DFT results

According to RPBE, the neutral point defect v_Si in tetragonal SiC7 [P-42m, #111] (under -1% of biaxial strain in the (001) plane, 32-atom cell, C-rich) (remark: doubtful: it includes the strain energy of another functional's geometry) has a formation enthalpy of 7.2 eV.
According to LDA, rhombohedral Sn2SO3 [R-3m, #166] (remark: doubtful: it includes the strain energy of another functional's geometry) has a formation enthalpy of -1.5 eV/atom.
According to PBE, orthorhombic CsAuIBr2 [Fmmm, #69] has a formation enthalpy of -1.0 eV/atom.
According to PBEsol+D3(BJ), triclinic Al3InGa2As6 [P1, #1] (remark: doubtful: it includes the strain energy of another functional's geometry) has an excess enthalpy over a mechanical mixture of Cc In2GaAs3 and Cc Al2GaAs3 of 3.045 meV/atom.